DFT results

With Boltzmann equation in the hybrid HSE06, with Mg's mass set to 65.4, we obtain for ilmenite-type magnesium metastannate (R-3, #148) (temperature: 300, mass of: Mg, mass: 65.4) an average κ_L at 300 K (HSE06 BTE, one element's mass modified) of 11.30 W/mK, a κ_L along the highest-κ_L direction with one element's mass modified (BTE, HSE06, 300 K) of 11.67 W/mK, a smallest eigenvalue of κ_lat (HSE06, phonon BTE, T = 300 K, one element's mass altered) of 10.57 W/mK, a κ_ph along the most conductive direction divided by κ_ph along the least conductive at 300 K (Peierls–Boltzmann equation, HSE06, one element's mass artificially changed) of 1.10, an average κ_L without isotope scattering at 300 K (HSE06 BTE, one element's mass modified) of 11.53 W/mK and a mean relative phonon linewidth at 300 K (BTE, HSE06, one element's mass changed) of 1.64 %.
With Boltzmann equation in the hybrid HSE06, with Cu's mass set to 300, we obtain for Y4CuTe3 (Cmmm, #65) (temperature: 300, mass of: Cu, mass: 300.0) (remark: without scattering by electrons; metallic, and in good metals electrons carry most of the heat; the lattice part leaves out scattering by electrons, so may be too high) an average κ_L at 300 K (HSE06 BTE, one element's mass modified) of 6.28 W/mK, a κ_L along the highest-κ_L direction with one element's mass modified (BTE, HSE06, 300 K) of 7.05 W/mK, a smallest eigenvalue of κ_lat (HSE06, phonon BTE, T = 300 K, one element's mass altered) of 5.33 W/mK, a κ_ph along the most conductive direction divided by κ_ph along the least conductive at 300 K (Peierls–Boltzmann equation, HSE06, one element's mass artificially changed) of 1.32, an average κ_L without isotope scattering at 300 K (HSE06 BTE, one element's mass modified) of 6.37 W/mK and an a-axis phonon thermal conductivity κ_ph at T = 300 K from HSE06 Boltzmann transport with one element's mass artificially changed of 7.05 W/mK.
Calculations on LiLaF4 (I4_1/a, #88) (temperature: 300, mass of: Li, mass: 85.5) with Boltzmann equation in the hybrid HSE06, with Li's mass set to 85.5 yield an average κ_L at 300 K (HSE06 BTE, one element's mass modified) of 2.86 W/mK, a κ_L along the highest-κ_L direction with one element's mass modified (BTE, HSE06, 300 K) of 3.22 W/mK, a smallest eigenvalue of κ_lat (HSE06, phonon BTE, T = 300 K, one element's mass altered) of 2.68 W/mK, a κ_ph along the most conductive direction divided by κ_ph along the least conductive at 300 K (Peierls–Boltzmann equation, HSE06, one element's mass artificially changed) of 1.20, an average κ_L without isotope scattering at 300 K (HSE06 BTE, one element's mass modified) of 2.89 W/mK and a mean relative phonon linewidth at 300 K (BTE, HSE06, one element's mass changed) of 4.10 %.
With Boltzmann equation in the hybrid HSE06, with Ca's mass set to 207.2, we obtain for weberite calcium pyroantimonate (temperature: 300, mass of: Ca, mass: 207.2) an average κ_L at 300 K (HSE06 BTE, one element's mass modified) of 1.72 W/mK, a κ_L along the highest-κ_L direction with one element's mass modified (BTE, HSE06, 300 K) of 1.96 W/mK, a smallest eigenvalue of κ_lat (HSE06, phonon BTE, T = 300 K, one element's mass altered) of 1.50 W/mK, a κ_ph along the most conductive direction divided by κ_ph along the least conductive at 300 K (Peierls–Boltzmann equation, HSE06, one element's mass artificially changed) of 1.31, an average κ_L without isotope scattering at 300 K (HSE06 BTE, one element's mass modified) of 1.73 W/mK and a mean relative phonon linewidth at 300 K (BTE, HSE06, one element's mass changed) of 3.50 %.
With Boltzmann equation in the hybrid HSE06, with Sn's mass set to 72.6, we obtain for CuSnON (Pmc2_1, #26) (temperature: 300, mass of: Sn, mass: 72.6) an average κ_L at 300 K (HSE06 BTE, one element's mass modified) of 9.51 W/mK, a κ_L along the highest-κ_L direction with one element's mass modified (BTE, HSE06, 300 K) of 10.83 W/mK, a smallest eigenvalue of κ_lat (HSE06, phonon BTE, T = 300 K, one element's mass altered) of 7.09 W/mK, a κ_ph along the most conductive direction divided by κ_ph along the least conductive at 300 K (Peierls–Boltzmann equation, HSE06, one element's mass artificially changed) of 1.53, an average κ_L without isotope scattering at 300 K (HSE06 BTE, one element's mass modified) of 9.72 W/mK and a mean relative phonon linewidth at 300 K (BTE, HSE06, one element's mass changed) of 1.51 %.
With Boltzmann equation in the hybrid HSE06, with V's mass set to 27, we obtain for AlVO3 (R-3, #148) (temperature: 300, mass of: V, mass: 27.0) (remark: without scattering by spins) an average κ_L at 300 K (HSE06 BTE, one element's mass modified) of 25.53 W/mK, a κ_L along the highest-κ_L direction with one element's mass modified (BTE, HSE06, 300 K) of 25.95 W/mK, a smallest eigenvalue of κ_lat (HSE06, phonon BTE, T = 300 K, one element's mass altered) of 25.08 W/mK, a κ_ph along the most conductive direction divided by κ_ph along the least conductive at 300 K (Peierls–Boltzmann equation, HSE06, one element's mass artificially changed) of 1.03, an average κ_L without isotope scattering at 300 K (HSE06 BTE, one element's mass modified) of 25.56 W/mK and an a-axis phonon thermal conductivity κ_ph at T = 300 K from HSE06 Boltzmann transport with one element's mass artificially changed of 25.36 W/mK.
With Boltzmann equation in the hybrid HSE06, with Zn's mass set to 45, we obtain for ilmenite-type zinc metastannate (R-3, #148) (temperature: 300, mass of: Zn, mass: 45.0) an average κ_L at 300 K (HSE06 BTE, one element's mass modified) of 6.96 W/mK, a κ_L along the highest-κ_L direction with one element's mass modified (BTE, HSE06, 300 K) of 7.71 W/mK, a smallest eigenvalue of κ_lat (HSE06, phonon BTE, T = 300 K, one element's mass altered) of 5.47 W/mK, a κ_ph along the most conductive direction divided by κ_ph along the least conductive at 300 K (Peierls–Boltzmann equation, HSE06, one element's mass artificially changed) of 1.41, an average κ_L without isotope scattering at 300 K (HSE06 BTE, one element's mass modified) of 7.03 W/mK and a mean relative phonon linewidth at 300 K (BTE, HSE06, one element's mass changed) of 2.45 %.
Calculations on MgHgZn2S4 (I-42m, #121) (temperature: 300, mass of: Hg, mass: 65.4) with Boltzmann equation in the hybrid HSE06, with Hg's mass set to 65.4 yield an average κ_L at 300 K (HSE06 BTE, one element's mass modified) of 7.51 W/mK, a κ_L along the highest-κ_L direction with one element's mass modified (BTE, HSE06, 300 K) of 7.88 W/mK, a smallest eigenvalue of κ_lat (HSE06, phonon BTE, T = 300 K, one element's mass altered) of 6.77 W/mK, a κ_ph along the most conductive direction divided by κ_ph along the least conductive at 300 K (Peierls–Boltzmann equation, HSE06, one element's mass artificially changed) of 1.16, an average κ_L without isotope scattering at 300 K (HSE06 BTE, one element's mass modified) of 7.62 W/mK and a mean relative phonon linewidth at 300 K (BTE, HSE06, one element's mass changed) of 2.06 %.
With Boltzmann equation in the hybrid HSE06, with Y's mass set to 114.8, we obtain for YNMO (P2_1/c, #14) (temperature: 300, mass of: Y, mass: 114.8) (remark: without scattering by spins) an average κ_L at 300 K (HSE06 BTE, one element's mass modified) of 7.00 W/mK, a κ_L along the highest-κ_L direction with one element's mass modified (BTE, HSE06, 300 K) of 7.42 W/mK, a smallest eigenvalue of κ_lat (HSE06, phonon BTE, T = 300 K, one element's mass altered) of 6.57 W/mK, a κ_ph along the most conductive direction divided by κ_ph along the least conductive at 300 K (Peierls–Boltzmann equation, HSE06, one element's mass artificially changed) of 1.13, an average κ_L without isotope scattering at 300 K (HSE06 BTE, one element's mass modified) of 7.03 W/mK and an a-axis phonon thermal conductivity κ_ph at T = 300 K from HSE06 Boltzmann transport with one element's mass artificially changed of 7.06 W/mK.
With Boltzmann equation in the hybrid HSE06, with Te's mass set to 32.1, we obtain for copper aluminum telluride (I-42d, #122) (temperature: 300, mass of: Te, mass: 32.1) an average κ_L at 300 K (HSE06 BTE, one element's mass modified) of 7.37 W/mK, a κ_L along the highest-κ_L direction with one element's mass modified (BTE, HSE06, 300 K) of 7.98 W/mK, a smallest eigenvalue of κ_lat (HSE06, phonon BTE, T = 300 K, one element's mass altered) of 7.07 W/mK, a κ_ph along the most conductive direction divided by κ_ph along the least conductive at 300 K (Peierls–Boltzmann equation, HSE06, one element's mass artificially changed) of 1.13, an average κ_L without isotope scattering at 300 K (HSE06 BTE, one element's mass modified) of 7.41 W/mK and a mean relative phonon linewidth at 300 K (BTE, HSE06, one element's mass changed) of 2.36 %.
Calculations on CuZn2InSe4 (I-42m, #121) (temperature: 300, mass of: In, mass: 65.4) with Boltzmann equation in the hybrid HSE06, with In's mass set to 65.4 yield an average κ_L at 300 K (HSE06 BTE, one element's mass modified) of 8.03 W/mK, a κ_L along the highest-κ_L direction with one element's mass modified (BTE, HSE06, 300 K) of 8.25 W/mK, a smallest eigenvalue of κ_lat (HSE06, phonon BTE, T = 300 K, one element's mass altered) of 7.92 W/mK, a κ_ph along the most conductive direction divided by κ_ph along the least conductive at 300 K (Peierls–Boltzmann equation, HSE06, one element's mass artificially changed) of 1.04, an average κ_L without isotope scattering at 300 K (HSE06 BTE, one element's mass modified) of 8.14 W/mK and a mean relative phonon linewidth at 300 K (BTE, HSE06, one element's mass changed) of 1.53 %.
With Boltzmann equation in the hybrid HSE06, with Fe's mass set to 300, we obtain for iron trigallide (P4_2/mnm, #136) (temperature: 300, mass of: Fe, mass: 300.0) an average κ_L at 300 K (HSE06 BTE, one element's mass modified) of 5.61 W/mK, a κ_L along the highest-κ_L direction with one element's mass modified (BTE, HSE06, 300 K) of 5.96 W/mK, a smallest eigenvalue of κ_lat (HSE06, phonon BTE, T = 300 K, one element's mass altered) of 4.89 W/mK, a κ_ph along the most conductive direction divided by κ_ph along the least conductive at 300 K (Peierls–Boltzmann equation, HSE06, one element's mass artificially changed) of 1.22, an average κ_L without isotope scattering at 300 K (HSE06 BTE, one element's mass modified) of 5.66 W/mK and a mean relative phonon linewidth at 300 K (BTE, HSE06, one element's mass changed) of 1.30 %.
Calculations on lithium disilicate (Ccc2, #37) (temperature: 300, mass of: Si, mass: 72.6) with Boltzmann equation in the hybrid HSE06, with Si's mass set to 72.6 yield an average κ_L at 300 K (HSE06 BTE, one element's mass modified) of 8.34 W/mK, a κ_L along the highest-κ_L direction with one element's mass modified (BTE, HSE06, 300 K) of 10.92 W/mK, a smallest eigenvalue of κ_lat (HSE06, phonon BTE, T = 300 K, one element's mass altered) of 6.24 W/mK, a κ_ph along the most conductive direction divided by κ_ph along the least conductive at 300 K (Peierls–Boltzmann equation, HSE06, one element's mass artificially changed) of 1.75, an average κ_L without isotope scattering at 300 K (HSE06 BTE, one element's mass modified) of 8.40 W/mK and a mean relative phonon linewidth at 300 K (BTE, HSE06, one element's mass changed) of 1.82 %.
Calculations on CuHg2GaS4 (I-4, #82) (temperature: 300, mass of: Hg, mass: 66.0) with Boltzmann equation in the hybrid HSE06, with Hg's mass set to 66 yield an average κ_L at 300 K (HSE06 BTE, one element's mass modified) of 2.96 W/mK, a κ_L along the highest-κ_L direction with one element's mass modified (BTE, HSE06, 300 K) of 2.99 W/mK, a smallest eigenvalue of κ_lat (HSE06, phonon BTE, T = 300 K, one element's mass altered) of 2.91 W/mK, a κ_ph along the most conductive direction divided by κ_ph along the least conductive at 300 K (Peierls–Boltzmann equation, HSE06, one element's mass artificially changed) of 1.03, an average κ_L without isotope scattering at 300 K (HSE06 BTE, one element's mass modified) of 2.97 W/mK and a mean relative phonon linewidth at 300 K (BTE, HSE06, one element's mass changed) of 4.10 %.
Calculations on GaAl4Sb5 (Imm2, #44) (temperature: 300, mass of: Ga, mass: 27.0) with Boltzmann equation in the hybrid HSE06, with Ga's mass set to 27 yield an average κ_L at 300 K (HSE06 BTE, one element's mass modified) of 49.08 W/mK, a κ_L along the highest-κ_L direction with one element's mass modified (BTE, HSE06, 300 K) of 54.07 W/mK, a smallest eigenvalue of κ_lat (HSE06, phonon BTE, T = 300 K, one element's mass altered) of 42.19 W/mK, a κ_ph along the most conductive direction divided by κ_ph along the least conductive at 300 K (Peierls–Boltzmann equation, HSE06, one element's mass artificially changed) of 1.28, an average κ_L without isotope scattering at 300 K (HSE06 BTE, one element's mass modified) of 51.07 W/mK and a mean relative phonon linewidth at 300 K (BTE, HSE06, one element's mass changed) of 0.18 %.
Calculations on V8O (P4_2/mnm, #136) (temperature: 300, mass of: O, mass: 100.0) with Boltzmann equation in the hybrid HSE06, with O's mass set to 100 (remark: without scattering by electrons; metallic, and in good metals electrons carry most of the heat; the lattice part leaves out scattering by electrons, so may be too high) yield an average κ_L at 300 K (HSE06 BTE, one element's mass modified) of 20.32 W/mK, a κ_L along the highest-κ_L direction with one element's mass modified (BTE, HSE06, 300 K) of 31.17 W/mK, a smallest eigenvalue of κ_lat (HSE06, phonon BTE, T = 300 K, one element's mass altered) of 14.90 W/mK, a κ_ph along the most conductive direction divided by κ_ph along the least conductive at 300 K (Peierls–Boltzmann equation, HSE06, one element's mass artificially changed) of 2.09, an average κ_L without isotope scattering at 300 K (HSE06 BTE, one element's mass modified) of 20.36 W/mK and an a-axis phonon thermal conductivity κ_ph at T = 300 K from HSE06 Boltzmann transport with one element's mass artificially changed of 14.90 W/mK.